DFT results

transition-state theory on r2SCAN+rVV10 (no better than guessing on published processes) predicts that the initial uptake of (cyclopentadienyl)tris(dimethylamido)hafnium with no inhibitor on clean Cu(111) vs. amorphous SiO2 with 4.1 OH/nm² (precursor at 10 Pa) (remark: this method missed its lab check on sticking probabilities; first steps on ideal surfaces, not a film's selectivity; one patch of a glass that a learned potential made; the slab has a lower form; this approach missed its lab check on selectivity; uptake on Cu(111) may be too high) has a log10 uptake rate on Cu(111) minus log10 uptake rate on SiO2 at 150 °C of 0.0, a log10 uptake rate on Cu(111) minus log10 uptake rate on SiO2 at 250 °C of -0.1 and a log10 uptake rate on Cu(111) minus log10 uptake rate on SiO2 at 350 °C of -0.8.